| Formula | Symmetry | System | Theory | Remark | Result |
|---|---|---|---|---|---|
| Ge(111):H with one H per top Ge | - | etch step (*Ge)3Ge(NH2) + HF(g) → (*Ge)2GeF(NH2) + *GeH (HF breaking the Ge-Ge back bond), A = 1.25 nm² per surface cell | ωB97M-V//r2SCAN+rVV10 | r2SCAN+rVV10 missed its lab check on barriers; a higher saddle may lie on the way; a lower path may exist | activation barrier (from the adsorbed state) 2.48 eV; transition-state energy (relative to the separated reactants) 1.88 eV; reverse barrier 1.49 eV |
| amorphous Ga-Zn oxide (Ga:Zn = 2:1) | - | Zn atom (bonded to 4 O; 3.13 Å from the defect) at interstitial H (charge +1; as a hydroxyl; nearest metals Ga at 2.4 Å, Ga at 2.4 Å, Ga at 2.6 Å, Ga at 2.9 Å and Ga at 2.9 Å) | DFT (r2SCAN) | not checked against measurements; a learned potential made the glass; includes a lasting rearrangement of the glass; without the cell's charged background, about 0.2 eV higher per unit of positive charge; with the core hole its sign may differ | initial-state Zn 1s binding-energy shift (relative to its element's mean in the defect-free film) 0.23 eV; initial-state Zn 1s binding-energy shift (relative to the same atom without the defect) 0.17 eV |
| amorphous SiO2 with 4.1 OH/nm² | - | band of the torsion of OH bonded to Si (one mode per cell) at the reacting site after the step O-H* + SiH3(NiPr2) → O-SiH3* + HNiPr2, A_cell = 1.5 nm² | DFT (PBEsol) | not checked against measurements; one small patch, and a learned potential made the glass; the product may have lower forms; less sure, as it couples to atoms that were held | infrared intensity (per cell, field normal to the surface) 6.1 km/mol |
| β-Si3N4 | P63/m | Ag_i, charge 0, spin 1/2, about C3h symmetry, nucleus: Ag with 9 N at 2.53 to 2.86 Å and 3 Si at 2.71 Å, part of the defect and with the most spin | DD-PBE0 on HSE06 geometries | - | net spin on the atom (in its Voronoi cell) 0.426 electrons |
| ordered Hf0.5Zr0.5O2 | P21 | Ca_Hf, ordered compound, μi set to the pure elements | hybrid DFT (HSE06) | a hybrid suits this metal reservoir poorly; not checked against measurements | formation energy with Fermi level in mid gap 3.33 eV; most stable charge with Fermi level in mid gap -2 e; formation energy with Fermi level at valence band top (charge 0) 6.82 eV; formation energy with Fermi level at valence band top (charge -2) 9.07 eV |
| AlN | - | (Ga_Al + v_Al) complex, spin-polarized, total moment 2 μB at charge state +1 and 3 μB at charge state 0 | DFT (r2SCAN) | may be a broken-symmetry spin state | mass-weighted displacement ΔQ between the charge states (+1/0) 0.82 amu^½ Å; largest displacement of an atom between the charge states (+1/0) 0.05 Å |
| Pt | Fm-3m | surface step with line direction [011] on the (100) plane, no reconstruction, monolayer-high, from the (5 -1 1) vicinal surface with 6.9 Å wide terraces | DFT (PBEsol) | - | lowering of the step energy by relaxation (per period) 176 meV; number of missing neighbours per period (within 3.32 Å, beyond the terraces') 1; step period 2.77 Å; step height 1.96 Å |
| IrSi | Pnma | diffusion of interstitial He, He kicks out Si and occupies its site en route, parallel to [010], the direction of fastest transport | r2SCAN+rVV10 + harmonic transition-state theory on rescaled r2SCAN geometries and vibrations | not checked against measurements; the barrier within one plane is at rougher settings; one hop wasn't confirmed by a DFT saddle, so a barrier may be higher; most of the impurity would be trapped at vacancies, so a measured diffusivity would be lower | log10 of the diffusivity in m²/s (100 °C) -20.1; log10 of the diffusivity in m²/s (400 °C) -13.7; log10 of the diffusivity in m²/s (800 °C) -10.7; activation energy of diffusion (Arrhenius slope at 400 °C) 1.07 eV; log10 of the diffusion prefactor D0 in m²/s (400 °C) -5.7 |
| Si dangling bond (backed by three C) with added NH2 near the interface of Al2O3 on 4H-SiC(0001) | - | 4H-SiC(0001) Si-face/Al2O3, interface no. 1, 0.9 Å on the semiconductor side | HISS | one site in one model; the site was built around H, so may be tight; a lower structure may be missing; the passivant also bonds to other atoms; its depth differs with its charge; not checked against measurements | binding energy (positive if bound) relative to a free NH2 radical (charge 0 before and after) 3.88 eV; binding energy (positive if bound) relative to a free NH2 radical (Fermi level at the VBM of 4H-SiC) 1.91 eV; binding energy (positive if bound) relative to a free NH2 radical (Fermi level at mid-gap of 4H-SiC) 3.75 eV; binding energy (positive if bound) relative to a free NH2 radical (Fermi level at the CBM of 4H-SiC) 3.21 eV |
| Ga2O3 in the amorphous state | - | Ga atom (bonded to 5 O; 3.71 Å from the defect) at an O vacancy holding one H (charge +1; as H on metal; the missing O was bonded to 3 Ga; nearest metals Ga at 1.7 Å, Ga at 1.9 Å, Ga at 2.8 Å, Ga at 2.9 Å and Ga at 3.2 Å) | HSE06 on r2SCAN geometries | such values missed their lab check; a learned potential made the glass | quadrupole coupling C_Q of ⁷¹Ga 18.3 MHz |
| pristine GaP(110) | - | etch step *PH2 + *PH → *P + PH3(g) (PH3 forming from PH2 and a neighbouring PH; once the site has reacted with 3 HBr), 1.25 nm² slab model | r2SCAN+rVV10 | the initial surface may have a lower form | zero-point correction to the activation barrier -0.14 eV |
| amorphous Al2O3 with 7.2 OH groups/nm² | - | W atom (bonded to 4 N, and to O of the surface) of intact adsorbed W(NtBu)2(NMe2)2, adsorption density 0.45 nm⁻² | HSE06 ΔSCF on r2SCAN+rVV10 geometries | not checked against measurements; one small patch, and a learned potential made the glass; the surface is metastable, as it has a lower form; at best metastable, as a reacted form is lower; less sure for a transition metal in a compound | core-level W 4f7/2 binding-energy shift (relative to W bonded to 4 N in gaseous W(NtBu)2(NMe2)2) 0.50 eV |
| gas-phase reaction NiCl2 + PH3 → Ni(PH2)Cl + HCl | - | - | CCSD(T)//ωB97X-D3(BJ) | the same calculation in ωB97M-V missed its lab check on transition metals' reaction enthalpies; a large T1 diagnostic | reaction enthalpy at 298 K 98.3 kJ/mol |
| MgO | Fm-3m | Li on Mg's site next to N on O's site, charge +3, spin 1/2, about Cs symmetry, nucleus: N with 2 O at 1.36 Å, 1 Li at 1.86 Å and 3 Mg at 2.34 to 2.46 Å, part of the defect and with the most spin | r2SCAN on HSE06 geometries | - | quadrupole coupling eQVzz/h of ¹⁴N 5.00 MHz; net spin on the atom (in its Voronoi cell) 0.570 electrons |
| clean NiAl(110) surface | - | N atom (bonded to 2 C and Hf; one of 2 alike) of intact adsorbed HfCp(NMe2)3, adsorption density 1.08 nm⁻² | r2SCAN ΔSCF on r2SCAN+rVV10 geometries | not checked against measurements | initial-state part of the N 1s shift (relative to N bonded to 2 C and Hf in gaseous HfCp(NMe2)3, a mean over 3 such atoms, after adding the adsorbate-free surface's work function) 1.95 eV |
| initially bare CoSi2(111), ending in a Si-Co-Si trilayer, after adsorbing 8.2 Cl per nm² | - | 1.10 nm² cell | r2SCAN+rVV10 | - | number of broken back bonds in the cell 0 |